Calculated properties

[harmonic transition-state theory on RPBE//rev-vdW-DF2] CH2NH2(ads) → CH2NH(ads) + H(ads) on CoSi(100) with mixed Co/Si termination: log10 of the forward rate constant in s⁻¹ (200 °C) = 0.0, log10 of the forward rate constant in s⁻¹ (300 °C) = 2.3, log10 of the forward rate constant in s⁻¹ (400 °C) = 4.0, log10 of the backward rate constant in s⁻¹ (300 °C, per site at unit coverages) = 2.2
[HSE06 hybrid DFT] H_i near the a-HfO2/a-InGaZnO4 interface, 0.3 Å from interface 1 in a-HfO2, bonded to 1 O for q = +1 and to 1 In + 1 Zn for q = -1 (remark: one site in one model; this method missed its lab check): isotropic H-1 hyperfine coupling of the atom with the most spin (charge state 0) = 1184.5 MHz
[scalar-relativistic Hartree-Fock] isolated neutral He–Hg diatomic system, vs. Ecm, classical scattering on the repulsive part of V(r), lowest state found (remark: not checked against measurements): momentum-transfer cross section (at 100 eV) = 1.87 Å², momentum-transfer cross section (at 300 eV) = 0.960 Å², momentum-transfer cross section (at 1000 eV) = 0.415 Å², momentum-transfer cross section (at 3000 eV) = 0.165 Å²
[PBEsol ΔSCF on r2SCAN geometries] Ti3AlC(001)/m-HfO2(001)/Ti3AlC(001) stack, added O atom (bonded to 1 Al at 1.83 Å and 4 Ti at 2.03 to 2.06 Å; 4.1 Å into the electrode from the electrode's outer plane) at interstitial O (4.1 Å into the electrode from the electrode's outer plane) in a stack (remark: atoms' shifts narrowly missed their lab check; one small model of the interface; the stack's own moments are left out): core-level O 1s binding energy (from the Fermi level, calibrated to one measured line) = 531.82 eV
[optB86b-vdW on r2SCAN geometries] NbC in Fm-3m, cubic, vacancy-assisted W migration, substitutional on the Nb site, paired with V_Nb (remark: not checked against measurements): solute-vacancy binding energy (positive if they attract) = 0.23 eV
[r2SCAN meta-GGA] oxygen at the coincidence-lattice interface between Rh(111) and the N-terminated (000-1) face of wurtzite-structure AlN, substituting on the most compressed Rh site, one solute atom per 0.75 nm², matched at 4:3 surface cells, rotated by 30°, AlN strained by -0.1% and -0.1% (remark: not checked against measurements; an idealized interface, with no sites tried inside the AlN): segregation energy from an interstitial site in bulk Rh (negative if bound) = -0.84 eV
[r2SCAN+rVV10] clean InP(001)-2×4 with mixed dimers, neutral Mg atom on In's site, 2.77 nm² cell: Bader charge of the Mg atom (in the top atomic layer) = 1.42 e, Bader charge of the Mg atom (in the second atomic layer (a fourfold site next to one cation)) = 1.59 e, Bader charge of the Mg atom (in the second atomic layer (a fourfold site next to two cations)) = 1.51 e, Bader charge of the Mg atom (in the second atomic layer (a threefold site next to one cation)) = 1.51 e, Bader charge of the Mg atom (in the fourth atomic layer) = 1.62 e, Bader charge of the Mg atom (in the sixth atomic layer) = 1.62 e
[ωB97M-V//ωB97X-D3(BJ)] gas-phase dissociation ZnEtBr⁺ → ZnEt⁺ + Br (remark: not checked against measurements): dissociation energy at 0 K = 1.63 eV